First-principles data

At the optB86b-vdW level, BeF7N in Cmc21, no. 36 shows a formation energy from the elements of -1.37 eV per atom. At the r2SCAN level, AlCsO2 in Fd-3m, no. 227 shows a formation energy from the elements of -2.77 eV per atom.